Within PBEsol, ordered NaMgP0.5Sb0.5 (P4mm, No. 99) is found to have a formation enthalpy of -0.5 eV atom⁻¹. In5Sn (Cmmm) was studied in LDA (remark: doubtful: it includes the strain energy of another functional's geometry), where its formation enthalpy equals 0.0 eV atom⁻¹. Ru3Hf2Zr (P4/mmm, No. 123) was studied in HSE06 (remark: doubtful: it includes the strain energy of another functional's geometry), where its formation enthalpy equals -1.0 eV atom⁻¹. Within BEEF-vdW, Al2NiS4 (C2/m, No. 12) is found to have a formation enthalpy of -0.9 eV atom⁻¹.